Simulation summary

Within HSE06, UPtCu4 in F-43m is found to have a heat of formation of -0.17 eV per atom.